At the r2SCAN+U+rVV10 level, CsTlFe<sub>2</sub>Cl<sub>6</sub> (space group C2/c, no. 15) shows a formation energy of -1.37 eV per atom. At the r2SCAN level, Sr2PtP3 (space group Fmmm) shows a mean Bader charge (Sr) of 1.45 e, a mean Bader charge (Pt) of -0.89 e and a mean Bader charge (P) of -0.67 e.